DFT results

Calculations on a two-dimensional structure of BiAsN2F2 with PBE+D3(BJ) yield an ionization potential of 5.99 eV.

Calculations on a two-dimensional structure of TiSeTe with RPBE (remark: doubtful) yield an ionization potential of 5.30 eV.

With PW91, we obtain for a two-dimensional structure of SnCrTe3 an ionization potential of 4.94 eV.

With PBE, we obtain for a sheet of MoW3Se6Te2 (+2% uniaxial strain in its plane, at right angles to a shortest lattice vector, other dimensions held) (remark: doubtful) an ionization potential of 4.81 eV.

With PBEsol, we obtain for a two-dimensional structure of InSe (indium monoselenide) an ionization potential of 6.02 eV.

With PBE, we obtain for a two-dimensional structure of BiSbS3 (+6% in-plane biaxial strain) (remark: doubtful) an ionization potential of 6.31 eV.

Calculations on a two-dimensional structure of ordered Cd0.5Zn0.5Cl2 (+3% in-plane biaxial strain) with PBE yield an ionization potential of 7.99 eV.

With HSE06@PBE, we obtain for a sheet of SnPtS4 an ionization potential of 6.68 eV.

Calculations on a two-dimensional structure of ScTeCl with rSCAN yield an ionization potential of 7.28 eV.

With LDA, we obtain for a two-dimensional structure of MoTe2 (molybdenum ditelluride) (uniaxial strain of -0.8% in the sheet plane, transverse to the shortest primitive vector) an ionization potential of 5.09 eV.

Calculations on a two-dimensional structure of SnSe (tin selenide) with PBEsol yield an ionization potential of 4.20 eV.

With r2SCAN, we obtain for a two-dimensional structure of Tl2O (thallium(I) oxide) (+3% in-plane biaxial strain) an ionization potential of 4.94 eV.

With r2SCAN, we obtain for a two-dimensional structure of ordered Hf0.5Zr0.5Se2 an ionization potential of 5.80 eV.

With PW91, we obtain for a two-dimensional structure of Mo3Se5S (+1.5% in-plane biaxial strain) (remark: doubtful) an ionization potential of 5.64 eV.

With PBEsol, we obtain for a two-dimensional structure of ordered Hf0.5Zr0.5O2 (uniaxial strain of -1% in the sheet plane, transverse to the shortest primitive vector) an ionization potential of 7.93 eV.

Calculations on a two-dimensional structure of HfNBr (hafnium nitride bromide) with PBE yield an ionization potential of 6.06 eV.

Calculations on a two-dimensional structure of CuF2 (copper(II) fluoride) (+2.4% in-plane biaxial strain) with rSCAN yield an ionization potential of 8.05 eV.

Calculations on a two-dimensional structure of BiAsSe2Te with PBE (remark: doubtful) yield an ionization potential of 5.85 eV.

With LDA, we obtain for a two-dimensional structure of ordered Sn0.5Ge0.5Sb2S4 an ionization potential of 5.59 eV.

Calculations on a two-dimensional structure of PbSn3O4 (uniaxially strained by +2.4% along a shortest lattice vector, transverse dimensions unchanged) with HSE06@PBE (remark: doubtful) yield an ionization potential of 5.27 eV.

Calculations on a two-dimensional structure of InCl3 (indium(III) chloride) with PBEsol yield an ionization potential of 8.14 eV.

With PBE+rVV10L, we obtain for a two-dimensional structure of Sr3SnO4 (remark: doubtful) an ionization potential of 3.05 eV.

With HSE06@PBE, we obtain for a two-dimensional structure of Sb3GaSe4Te2 (+0.5% in-plane biaxial strain) (remark: doubtful: the k-points may have missed a band edge, or a crossing of bands) an ionization potential of 5.41 eV.

With LDA, we obtain for a sheet of InSbSe3 (on the lattice of BiSbSe3) (remark: doubtful) an ionization potential of 5.98 eV.

With PBE, we obtain for a two-dimensional structure of GaTe (gallium telluride) (+2.4% in-plane biaxial strain) an ionization potential of 5.20 eV.

With rev-vdW-DF2, we obtain for a two-dimensional structure of ordered W0.5Mo0.5STe an ionization potential of 5.12 eV.

Calculations on a two-dimensional structure of MgSn2O3 (uniaxial strain of +4% parallel to the shortest primitive vector) with PBE yield an ionization potential of 4.84 eV.

With PBEsol, we obtain for a two-dimensional structure of MgGeI4 an ionization potential of 5.80 eV.

Calculations on a two-dimensional structure of GeBi2Te4 with HSE06@PBE (remark: doubtful) yield an ionization potential of 5.34 eV.

With revPBE+D3(BJ), we obtain for a sheet of Ga2SeS (remark: doubtful) an ionization potential of 6.11 eV.

Calculations on a two-dimensional structure of ordered In0.75Ga0.25Te0.5Se0.5 (uniaxial strain of +1% in the sheet plane, transverse to the shortest primitive vector) with PBEsol (remark: doubtful) yield an ionization potential of 5.62 eV.

With PBE+D3(BJ), we obtain for a sheet of BiSbSe3 an ionization potential of 5.57 eV.